DFT results

We ran rev-vdW-DF2 on Ca2HgBr6 in C2/m and found that its calculated density is 4.45 g/cc.
When SrMnO4(NO3) in R3m is calculated with r2SCAN+rVV10, the calculated density is 2.70 g/cc, the formation energy ΔE_cp relative to the most competing phases is 96 meV atom⁻¹ and the energy of cohesion is 4.47 eV atom⁻¹.
We ran r2SCAN on Be2BaN2 in I4/mcm and found that its calculated density is 4.53 g/cc, its formation energy ΔE_cp relative to the most competing phases is -109 meV atom⁻¹ and its energy of cohesion is 4.99 eV atom⁻¹.
When TcW3GeAs5 in Cm is calculated with r2SCAN, the calculated density is 10.55 g/cc, the formation energy ΔE_cp relative to the most competing phases is -8 meV atom⁻¹, the energy of cohesion is 4.99 eV atom⁻¹ and the D(E_F) is 0.17 per eV per atom.
When monoclinic wolframite NbScO4 is calculated with r2SCAN, the calculated density is 4.80 g/cc, the formation energy ΔE_cp relative to the most competing phases is -54 meV atom⁻¹ and the energy of cohesion is 7.00 eV atom⁻¹.
When ReNaN2 in P-6m2 is calculated with r2SCAN, the calculated density is 9.39 g/cc and the energy of cohesion is 5.03 eV atom⁻¹.
When orthorhombic Ca2Si in Pnma is calculated with r2SCAN+rVV10, the calculated density is 2.20 g/cc, the formation energy ΔE_cp relative to the most competing phases is -44 meV atom⁻¹ and the energy of cohesion is 3.64 eV atom⁻¹. When it is measured, the density is 2.17 g/cm³ (PbCl2 type).
We ran r2SCAN+rVV10 on SnSiS3 in Pnma and found that its calculated density is 3.32 g/cc, its formation energy ΔE_cp relative to the most competing phases is 47 meV atom⁻¹ and its energy of cohesion is 4.12 eV atom⁻¹.
We ran PBE on GaPt2B in Amm2 and found that its calculated density is 14.53 g/cc, its formation energy ΔE_cp relative to the most competing phases is 226 meV atom⁻¹, its energy of cohesion is 5.18 eV atom⁻¹ and its D(E_F) is 0.25 per eV per atom.
When ZrIr5AuAl3 in P4/mmm is calculated with r2SCAN, the calculated density is 15.12 g/cc, the formation energy ΔE_cp relative to the most competing phases is 26 meV atom⁻¹, the energy of cohesion is 6.43 eV atom⁻¹ and the D(E_F) is 0.34 per eV per atom.
When Li3LaAs2 in P-3m1 is calculated with r2SCAN, the calculated density is 4.44 g/cc, the formation energy ΔE_cp relative to the most competing phases is -19 meV atom⁻¹ and the energy of cohesion is 3.58 eV atom⁻¹.
When Pt6Li3Cs in P-62m is calculated with PBE, the calculated density is 10.90 g/cc, the formation energy ΔE_cp relative to the most competing phases is -50 meV atom⁻¹, the energy of cohesion is 4.36 eV atom⁻¹ and the D(E_F) is 0.31 per eV per atom.
We ran r2SCAN on YKF4 in P4/mmm and found that its calculated density is 3.73 g/cc and its energy of cohesion is 5.41 eV atom⁻¹. In the lab, YKF4 (trigonal, P31) shows a density of 3.49 g/cm³ (300 K).
We ran r2SCAN on Sn2AgPt2 in P-3m1 and found that its calculated density is 12.26 g/cc, its energy of cohesion is 4.55 eV atom⁻¹ and its D(E_F) is 0.254 per eV per atom.
We ran r2SCAN+rVV10 on alpha-LiIO3 and found that its calculated density is 4.67 g/cc, its formation energy ΔE_cp relative to the most competing phases is -62 meV atom⁻¹ and its energy of cohesion is 3.38 eV atom⁻¹. When it is measured, the density is 4.5 g/cm³ (α, hexagonal, 293 K).
We ran rev-vdW-DF2 on PtPb7I16 in P-1 (spin polarisation off) and found that its calculated density is 6.09 g/cc.
When BaNa2RbH5 in C2 is calculated with r2SCAN, the calculated density is 2.64 g/cc, the formation energy ΔE_cp relative to the most competing phases is 28 meV atom⁻¹ and the energy of cohesion is 2.22 eV atom⁻¹.
We ran r2SCAN on Pt2LaB2C in I4/mmm and found that its calculated density is 11.53 g/cc, its formation energy ΔE_cp relative to the most competing phases is 20 meV atom⁻¹, its energy of cohesion is 6.60 eV atom⁻¹ and its D(E_F) is 0.34 per eV per atom.
When SnZr3B in Pm-3m is calculated with r2SCAN+rVV10, the calculated density is 6.76 g/cc, the energy of cohesion is 6.11 eV atom⁻¹ and the D(E_F) is 0.487 per eV per atom.
When LaThAl3 in Cmcm is calculated with r2SCAN, the calculated density is 5.79 g/cc and the energy of cohesion is 4.59 eV atom⁻¹.
When AuCa4Si3 in Amm2 is calculated with r2SCAN, the calculated density is 3.74 g/cc, the formation energy ΔE_cp relative to the most competing phases is 21 meV atom⁻¹, the energy of cohesion is 3.87 eV atom⁻¹ and the D(E_F) is 0.46 per eV per atom.
When CaRb2H4 in I4/mmm is calculated with r2SCAN, the calculated density is 2.41 g/cc, the formation energy ΔE_cp relative to the most competing phases is 4 meV atom⁻¹ and the energy of cohesion is 2.28 eV atom⁻¹.
When Be2CaP2 in P-3m1 is calculated with r2SCAN, the calculated density is 2.49 g/cc and the energy of cohesion is 4.15 eV atom⁻¹.
When YKSiS4 in P2_1 is calculated with r2SCAN, the calculated density is 2.72 g/cc, the formation energy ΔE_cp relative to the most competing phases is -56 meV atom⁻¹ and the energy of cohesion is 4.71 eV atom⁻¹.
We ran r2SCAN on Au2Zr6O in P2_1/c and found that its calculated density is 9.05 g/cc, its formation energy ΔE_cp relative to the most competing phases is 30 meV atom⁻¹, its energy of cohesion is 5.81 eV atom⁻¹ and its D(E_F) is 0.75 per eV per atom.
We ran r2SCAN on Mg3H in P6_3/m and found that its calculated density is 1.66 g/cc, its formation energy ΔE_cp relative to the most competing phases is 214 meV atom⁻¹, its energy of cohesion is 1.75 eV atom⁻¹ and its D(E_F) is 0.30 per eV per atom.
When ringwoodite (Mg2SiO4) is calculated with r2SCAN, the calculated density is 3.57 g/cc, the formation energy ΔE_cp relative to the most competing phases is 55 meV atom⁻¹ and the energy of cohesion is 5.80 eV atom⁻¹. In the lab, it shows a density of 3.55 g/cm³ (γ spinel, 298 K, magnesium end-member).
When TiMg4Pb3O12 in P1 is calculated with r2SCAN+rVV10, the calculated density is 6.93 g/cc, the formation energy ΔE_cp relative to the most competing phases is 26 meV atom⁻¹ and the energy of cohesion is 4.97 eV atom⁻¹.
We ran r2SCAN on CoNbP in Pnma and found that its calculated density is 7.99 g/cc, its energy of cohesion is 5.73 eV atom⁻¹ and its D(E_F) is 0.44 per eV per atom.
We ran r2SCAN on Pd4Tb8Ba3LiO20 in P1 and found that its calculated density is 8.09 g/cc, its formation energy ΔE_cp relative to the most competing phases is 58 meV atom⁻¹ and its D(E_F) is 0.37 per eV per atom.
We ran B3LYP on Tm2SiO5 in P2_1/c and found that its calculated density is 7.33 g/cc.
We ran r2SCAN on MgCN2 in R-3m and found that its calculated density is 2.47 g/cc and its formation energy ΔE_cp relative to the most competing phases is -317 meV atom⁻¹.